First-principles data

At the r2SCAN+SOC level, the intermetallic Ca2Au2Al (100) surface (No. 15) (t_film = 19.7 Å) shows a N(E) within ~0.2 eV of EF of 0.515 states/eV per atom.

According to PBEsol, the intermetallic Ta5Ru6Cu (001) surface (No. 71) (t_film = 6.6 Å) has a computed band gap of 0.00 eV.